Simulation summary

Calculations on Ta2W2Ag in I4/mmm (on the lattice of Ta2W2Ru) with HSE yield a mean density of states in a window of roughly ±0.2 eV centred on E<sub>F</sub> of 0.539 states/eV per atom.
Calculations on Sn7Si in P-43m with LDA yield a mean density of states in a window of roughly ±0.2 eV centred on E<sub>F</sub> of 0.067 states/eV per atom.